First-principles data

Formula & Symmetry & Case & Method & Result \\
\hline
hexagonal Mo3Rh2Co & P-6m2 & at a pressure of 8 GPa & r²SCAN & change in cell volume -2.930 % \\
SrAg2SnSi & I4mm & - & SCAN+rVV10 & DOS near EF (about ±0.2 eV) 0.302 states/eV per atom \\
orthorhombic Ba2Pd3Ga & Pmm2 & at the lattice parameters of Ba2Au3Ga & BEEF-vdW & DOS near EF (about ±0.2 eV) 0.503 states/eV per atom \\
hexagonal Nb3Co2Al3 & P-62m & - & GGA-PBEsol & total magnetic moment per atom 0.20 μB per atom \\